1. L12 Fe3Ni in Pm-3m: DFT (LDA) (remark: doubtful: it includes the strain energy of another functional's geometry) enthalpy of mixing ΔH_mix with respect to pure Fm-3m nickel and Fm-3m iron 4.208 meV per atom